| formula | symmetry | theory | lightest principal electron mass [m0] | maximum directional electron effective mass [m0] | electron density-of-states effective mass [m0] | interband spacing to the next-higher band at the electron band edge [eV] | smallest vertical gap to the next band up among states near the conduction band edge [eV] | mh* along the lightest direction [m0] |
|---|---|---|---|---|---|---|---|---|
| BeTe4Zn3 | No. 215 | r2SCAN meta-GGA | 0.26 | 0.26 | 0.59 | 0.00 | 0.00 | 0.53 |
| GaAlN2 | P3m1 | r2SCAN meta-GGA | 0.25 | 0.25 | 0.25 | 2.86 | 2.77 | 1.28 |